DFT results

PET-OMAD-S+D3(BJ) (machine-learned potential) run on ordered W0.5Mo0.5STe in Cm finished: compression modulus = 89 GPa
EAM (force field) run on nickel in Fm-3m finished: compression modulus = 181 GPa; vs experimental value: bulk modulus 177 GPa (polycrystal, 293 K, soft)
PET-OMat-S (machine-learned potential) run on CsRbAgInCl6 in F-43m finished: formation energy = -1.54 eV atom⁻¹
DFT-PBE run on Pt9GaSn2 in P-3m1 finished: density of states N(E) averaged over approximately E_F ± 0.4 eV = 0.388 states/eV per atom
DFT-PBEsol run on AuSn2 in Fm-3m, neutral Sn interstitial (Sn(i)), 24 atoms/cell finished: density of states N(E) averaged over approximately E_F ± 0.4 eV = 0.467 states/eV per atom
DFT-PBEsol run on Ti3Co2NiSi3 in Amm2, (110) facet, 3.5 Å thin film finished: density of states N(E) averaged over approximately E_F ± 0.2 eV = 0.756 states/eV per atom
DFT-PBEsol run on vacancy-ordered double perovskite cesium hexabromostannate(IV), neutral Br-site vacancy (VBr), 36 atoms/cell (remark: doubtful: the moment doesn't fit the electron count, so bands are partly filled on this k-mesh) finished: M_tot per cell = 0.503 μ_B, maximum local spin moment = 0.129 μ_B
PET-OMAD-S (machine-learned potential) run on MgHfB4 in Pmmm, neutral Mg-on-Hf antisite defect (MgHf), pure-element reservoirs, 24-atom supercell finished: formation energy = 2.81 eV
DFT-PBEsol run on BiSbTe3, Pb-for-Sb substitution (PbSb) in a sheet, in-plane strain ε_xx = ε_yy = +3%, 14.3% Pb (remark: doubtful) finished: work function = 5.21 eV
PET-OMat-S (machine-learned potential) run on ordered Sn0.5Ge0.5S0.5Se1.5 in Pm, neutral Sn-on-Ge antisite defect (SnGe) (next to 1 S and 5 Se), pure-element reservoirs, 24-atom supercell (remark: doubtful: it includes the strain energy of another functional's geometry) finished: formation energy = -0.46 eV
DFT-PBE run on epsilon-FeSi-type nickel monosilicide, (001) facet, 4.5 Å thin film finished: work function = 4.73 eV; vs experimental value: NiSi (Pnma): work function 4.82 eV
DFT-HSE06 run on ordered Sc0.5Al0.5N in R-3m finished: computed band-gap energy = 1.61 eV
DFT-r2SCAN run on Hf3ZrO8 in P-4m2, neutral Hf vacancy (site 2 of 2), 48-atom cell finished: M_tot per cell = 4 μ_B, maximum local spin moment = 0.685 μ_B
HSEsol run on SnPtS2Se2, 2D form finished: computed band-gap energy = 1.53 eV
PBE+D3(BJ) run on TaNbS2Se2 in C2/m, sheet, 1 layer finished: formation energy = -0.85 eV atom⁻¹
DFT-PBE run on GeSb2Se4, neutral Se-on-Ge antisite defect (SeGe) in a sheet, pure-element reservoirs, 28-atom supercell (remark: doubtful: it includes the strain energy of another functional's geometry) finished: formation energy = 1.01 eV